Calculated properties

crystal, system, method, remark, result
amorphous Ga-Zn-O with Ga:Zn = 2:1, "O atom (bonded to 3 Ga and 1 Zn; 2.63 Å from the defect) at an O vacancy holding one H (charge +1; as H on metal; the missing O was bonded to 3 Ga; nearest metals Ga at 1.7 Å, Ga at 2.1 Å, Ga at 3.0 Å, Ga at 3.0 Å and Zn at 3.1 Å)", LAK on r2SCAN geometries, such values missed their lab check; a learned potential made the glass, ¹⁷O quadrupole coupling constant (C_Q) -2.64 MHz
"initially bare Mo(110), then modified (added H: 3.6 per nm²)", "recoil ejection of H from the surface, kick along the outward normal to the H atom, which has 3 H-Mo bonds to the surface and is outermost, 0.84 nm² cell at 0 K, one trajectory after a recoil of 3.306 eV", r2SCAN molecular dynamics, -, height gained by the hydrogen atom after 2.19 fs 0.54 Å; height gained by the hydrogen atom after 4.71 fs 1.07 Å; height gained by the hydrogen atom after 7.39 fs 1.50 Å; height gained by the hydrogen atom after 11.99 fs 2.02 Å; height gained by the hydrogen atom after 18.72 fs 2.53 Å
"GaN(10-10) with one F on each top Ga and one H on each top N, after 4.1 N per nm² are each replaced by 3 F", "reaction N(surface) + 3/2 F2(g) → 3 F(surface) + 1/2 N2(g), periodic surface cell, 0.99 nm² in area", r2SCAN+rVV10, not checked against measurements, mean energy change of the reaction on going from zero to this coverage -9.22 eV
a-Al2O3 (7.2 F/nm²), "C atom (bonded to 2 C and F; one of 2 alike) of intact adsorbed hexafluorobutadiene, surface coverage 0.90 nm⁻²", r2SCAN ΔSCF on r2SCAN+rVV10 geometries, "its lab check passed, but had no case like this; one small patch, and a learned potential made the glass; the surface is metastable, as it has a lower form", binding energy Eb of the carbon 1s level with respect to the vacuum level of the surface without adsorbates (calibrated to one measured line) 294.36 eV
bilayer of GaSe-type Ga2SeTe (Te-Ga-Ga-Se from the bottom) on SnSe2 in AbC BaaB stacking, "stacking written from the bottom layer up, anion sites capitalized, lattice mismatch fully accommodated by strain", rev-vdW-DF2 with spin-orbit coupling, "not checked against measurements; rough, as the gap is nearly or fully closed", valence band maximum at the Γ point with respect to the top-surface vacuum level -5.150 eV; VBM weight on layer 1 from the bottom 0.00 %; VBM weight on layer 2 from the bottom 100 %; energy of the conduction band bottom at M with the top-side vacuum level set to zero -5.467 eV; layer-projected weight of the conduction band minimum (CBM) on layer 1 from the bottom 96 %; layer-projected weight of the conduction band minimum (CBM) on layer 2 from the bottom 4 %
Ni interstitial defect in hydrogenated a-C with 36 at.% H, "charge state 0, ground-state site in each structural model, averaged over models", DFT-r2SCAN, this method missed its lab check; the glass is a bond-switching model, minimum interatomic distance to Ni 1.90 Å
SiH2CH3_ad on the Si termination of tetragonal MoSi2(112) already bearing Mo adatoms at an areal density of 19.4 nm⁻², slab area 1.24 × 10⁻¹⁴ cm² per cell, rev-vdW-DF2, the surface itself rearranges; the layer rearranges into a lower form than its reference; an adsorbed state may be short-lived, "d_min(Si–Mo), adsorbate Si to surface Mo 2.56 Å; d_min(H–Mo), adsorbate H to surface Mo 1.82 Å; d(C–H) in the adsorbate 1.10 Å; d(C–Si) in the adsorbate 1.89 Å; d_max(Si-H) within the adsorbate 1.76 Å"
decomposition of chemisorbed or physisorbed AlH(CH3)2 to surface-bound Al(CH3)2 and H on Al/Ru-terminated RuAl(110), -, harmonic transition-state theory on optB88-vdW//rev-vdW-DF2, the same calculation in rev-vdW-DF2 missed its lab check on barriers; it probably has a faster way to split, "log10(kf/s⁻¹) at 200 °C 12.3; log10(kf/s⁻¹) at 300 °C 12.7; log10(kf/s⁻¹) at 400 °C 13.0; log10 of the reverse rate constant in s⁻¹ at 300 °C, per site at unit coverages 11.9; log10 γ at 300 °C, γ = reaction probability per gas-surface collision 0.0"